Computed values

formula  symmetry  functional  bulk modulus [GPa]
SrCuTe2O6  #15  r2SCAN+U  49
MgRh6As4  P-6m2  r2SCAN  191
GaBe2CuTe4  #82  r2SCAN+rVV10  60
Ga4Au3Sr  #123  r2SCAN  79